DFT results

1. solution-phase [Ir(NH3)6]⁴⁺ in H2O, octahedral structure, 2S + 1 = 2: ωB97M-V/SMD//B3LYP-D4 with no outer waters HOMO level -12.611 eV, E(LUMO) (may correspond to a diffuse state) -4.372 eV, continuum solvation energy -3222.0 kJ mol⁻¹, dipole moment about the center of mass 0.22 D
2. the gas-phase dissociative ionization e⁻ + SnMe3(NCO) → SnMe3⁺ + NCO + 2 e⁻: PBE0-D3(BJ)//ωB97X-D3(BJ) (remark: not checked against measurements) 0 K thermochemical limit for the reaction 10.43 eV
3. the reaction HI* + O* → OH* + I* on Cu(111): optB88-vdW//rev-vdW-DF2 (remark: not checked against measurements) reaction energy for separately adsorbed reactants and products -2.12 eV
4. wurtzite Al0.67Sc0.33N co-doped with Mg (2.08% of cation sites) and Hf (2.08% of cation sites), zero pressure, one Al30Sc16HfMgN48 SQS: HSE06 (remark: not checked against measurements) unit-cell edge length a 3.281 Å, c-axis lattice constant 4.994 Å